DFT results

## the reaction Ti(N(CH3)2)* + H* → Ti* + HN(CH3)2* on Si-terminated C49-TiSi2(021) (axes a < c < b)
rev-vdW-DF2 results
remark: this method missed its lab check
activation barrier with respect to the separately adsorbed reactants: 2.02 eV